Calculated properties

rev-vdW-DF2 run on substitutional Sb impurity at a lattice site 2.3 Å beneath the (111) surface of Pd (remark: this method missed its lab check on pure metals) finished: Sb-on-Pd defect formation energy E_f (chemical potentials: gas-phase SbH3 − 3/2 H2 for Sb, elemental solid for Pd) = -3.53 eV, energy of the impurity at this site relative to the same kind of site 4.5 Å deep (negative means more stable here) = -0.11 eV